## silanol-terminated SiO2 (α-cristobalite, (101) face) with 4.9 single ≡Si–OH sites per nm², Zn atom (in CH2Zn; bonded to C, and to O of the surface) of the adsorbed product of the step O-ZnMe* + H → O-Zn(CH2)* + H2 (earlier: ZnMe2 binds at O-H and loses Me as CH4), adsorbed at an areal density of 0.61/nm²
r2SCAN ΔSCF on r2SCAN+rVV10 geometries results
remark: not checked against measurements; the product may have lower forms
core-level Zn 2p3/2 binding-energy shift (relative to Zn bonded to 2 C in gaseous ZnMe2): -0.18 eV
initial-state part of the Zn 2p3/2 shift (relative to Zn bonded to 2 C in gaseous ZnMe2): 0.38 eV
final-state (screening) part of the Zn 2p3/2 shift (relative to Zn bonded to 2 C in gaseous ZnMe2): -0.56 eV

## clean (10-10) surface of wurtzite ZnO, surface Zn atom (bonded to 3 O, and to Br of the adsorbate; level with the adsorbate-free surface's top heavy atom; Zn-O 1.94 to 2.08 Å, Zn-adsorbate Br 2.43 Å) beside reacted HBr (split into Br (on Zn) and H (on O)), adsorbed at an areal density of 0.75/nm²
PBEsol ΔSCF on r2SCAN+rVV10 geometries results
remark: its lab check passed, but had no case like this; other products may be lower
binding energy offset of the zinc 2p3/2 photoemission peak from the substrate's own peak: 0.84 eV